Calculated properties

Within PET-OMAD-S (machine-learned potential), Pt3Au2 (space group P-3m1) ((11-20) biaxial strain, ε = +1%) is found to have a minimum optical phonon frequency ω_min at the Γ point (imaginary modes negative) of 23.04 cm^-1.
Within DFT (PBEsol), ZnGeP2 (space group Pna21) is found to have a minimum optical phonon frequency ω_min at the Γ point (imaginary modes negative) of 71.79 cm^-1.
Within SevenNet-0 (machine-learned potential), Ba2Ca2As2O (space group I4/mmm) is found to have a minimum optical phonon frequency ω_min at the Γ point (imaginary modes negative) of 53.16 cm^-1.
Y6InBiO2 (space group Fm-3m) (+0.5% uniaxial deformation along [110]) was studied in HSE06 hybrid DFT, where its minimum optical phonon frequency ω_min at the Γ point (imaginary modes negative) equals 65.09 cm^-1.
CdZn3Se4 (space group R3m) ((11-20) biaxial strain, ε = +2.4%) was studied in BLYP, where its minimum optical phonon frequency ω_min at the Γ point (imaginary modes negative) equals 34.51 cm^-1.
Within HSE06 hybrid DFT, LuCuO2 (space group R-3m) ((10-10) biaxial strain, ε = -1%) is found to have a minimum optical phonon frequency ω_min at the Γ point (imaginary modes negative) of 114.5 cm^-1.
Within rVV10, BCl3 (space group P63/m) (under 2 GPa pressure) is found to have a minimum optical phonon frequency ω_min at the Γ point (imaginary modes negative) of 62.04 cm^-1.
HgF (space group I4/mmm) (under 8 GPa pressure) was studied in LDA+SOC, where its minimum optical phonon frequency ω_min at the Γ point (imaginary modes negative) equals 44.43 cm^-1.
ZnP2 (space group P-3m1) (on the lattice of HgP2) was studied in DFT-LDA (remark: doubtful: it relaxed to a cell whose proportions differ from the given one's by over 8%), where its minimum optical phonon frequency ω_min at the Γ point (imaginary modes negative) equals -68.78 cm^-1.
MnNiIrPt (space group Pmmm) (on the lattice of VNiIrPt) was studied in HISS (remark: doubtful), where its minimum optical phonon frequency ω_min at the Γ point (imaginary modes negative) equals 122.2 cm^-1.
AlPdAu6 (space group I4/mmm) (keeping the MgPdAu6 lattice) was studied in PET-OMat-S (machine-learned potential), where its minimum optical phonon frequency ω_min at the Γ point (imaginary modes negative) equals 38.65 cm^-1.
PH2F3 (space group Cmcm) was studied in HSE06+D3, where its minimum optical phonon frequency ω_min at the Γ point (imaginary modes negative) equals -27.49 cm^-1.